Calculated properties

- MoSTe (space group P63mc): PBE+D3(BJ) average volume per atom 20.3 A^3/atom